First-principles data

cubic Pd-Hf compound PdHf2 (Fm-3m, no. 225), neutral missing Pd atom, 24-atom cell / r²SCAN / density of states within about 0.4 eV of the Fermi energy 1.194 states/eV per atom
ε-Hf3N2 / PBE / density of states within about 0.4 eV of the Fermi energy 0.364 states/eV per atom
TaPt3SSe7 (P3m1), neutral Pt vacancy (site 2 of 3), 36-atom cell / PBE+D3(BJ) / density of states within about 0.4 eV of the Fermi energy 0.490 states/eV per atom
rhombohedral hafnium zirconium nitride HfZr4N5 (R-3m, no. 166) / LDA / density of states within about 0.4 eV of the Fermi energy 0.325 states/eV per atom
tetragonal lanthanum nickel phosphide LaNi2P2 (I4/mmm, no. 139), neutral missing Ni atom, 25-atom cell / rSCAN / density of states within about 0.4 eV of the Fermi energy 0.422 states/eV per atom
tetragonal Ta-Ir-Co compound TaIrCo2 (P4/mmm, no. 123), neutral missing Ir atom, 32-atom cell / r²SCAN / density of states within about 0.4 eV of the Fermi energy 0.736 states/eV per atom
rhombohedral rhodium lead selenide Rh3Pb2Se2 (R-3m, no. 166), neutral missing Se atom, 28-atom cell / PBEsol / density of states within about 0.4 eV of the Fermi energy 0.541 states/eV per atom
orthorhombic strontium iridium oxide SrIrO3 (Cmcm, no. 63), neutral missing O atom (4-fold site), 30-atom cell / PBE / density of states within about 0.4 eV of the Fermi energy 0.512 states/eV per atom
rock-salt LaAs (Fm-3m), Ca substituting for La, 12.5% Ca / PBE / density of states within about 0.4 eV of the Fermi energy 0.326 states/eV per atom
cubic Pt-In-Ga compound PtInGa (F-43m, no. 216), Pd at the Pt position, 1 in 8 / PBEsol / density of states within about 0.4 eV of the Fermi energy 0.426 states/eV per atom
hexagonal hafnium ruthenium boride HfRuB (P-62m, no. 189) / LDA (remark: doubtful: the average over energy may be far from the value at the Fermi level itself, and can even change the other way) / density of states within about 0.4 eV of the Fermi energy 0.244 states/eV per atom
orthorhombic niobium titanium oxide NbTi3O8 (Pmm2, no. 25) / r²SCAN / density of states within about 0.4 eV of the Fermi energy 0.482 states/eV per atom
SnCdTe2 (R-3m), neutral Sn interstitial, 28-atom cell / PBEsol / density of states within about 0.4 eV of the Fermi energy 0.262 states/eV per atom
hexagonal molybdenum mononitride (P63/mmc, no. 194), neutral missing Mo atom (site 2 of 2), 32-atom cell / PBE / density of states within about 0.4 eV of the Fermi energy 0.392 states/eV per atom
trigonal TaSi4C5 (P3m1, no. 156), Lu at the Ta position, 1 in 4 / revTPSS / density of states within about 0.4 eV of the Fermi energy 0.157 states/eV per atom
RuRhAl2 (P4/mmm), neutral Ru vacancy, 32-atom cell / revTPSS / density of states within about 0.4 eV of the Fermi energy 0.367 states/eV per atom
hexagonal tantalum vanadium tungsten nitride TaVWN3 (P-6, no. 174) / PBEsol / density of states within about 0.4 eV of the Fermi energy 0.548 states/eV per atom
orthorhombic hafnium tantalum niobium carbide HfTaNb2C4 (Cmmm, no. 65), O at the C position (next to 2 Hf, 2 Nb and 2 Ta), 25% O / LDA / density of states within about 0.4 eV of the Fermi energy 0.293 states/eV per atom
A15 Nb3Ga, neutral missing Ga atom, 32-atom cell / PBE / density of states within about 0.4 eV of the Fermi energy 1.174 states/eV per atom
tetragonal molybdenum boride Mo3B2 (P4/mbm, no. 127), C at the B position, 1 in 12 / PBE / density of states within about 0.4 eV of the Fermi energy 0.539 states/eV per atom
In5NAs4 (Cm) / PBE / density of states within about 0.4 eV of the Fermi energy 0.101 states/eV per atom
rhombohedral Ru-Ni compound RuNi (R-3m, no. 166), Pt at the Ni position, 1 in 16 / PBEsol / density of states within about 0.4 eV of the Fermi energy 1.480 states/eV per atom
marcasite iron ditelluride / LDA (VWN) / density of states within about 0.4 eV of the Fermi energy 0.304 states/eV per atom
trigonal CdPd5Au3In3Sn3 (P31m, no. 157), far pair / PBEsol / density of states within about 0.4 eV of the Fermi energy 0.342 states/eV per atom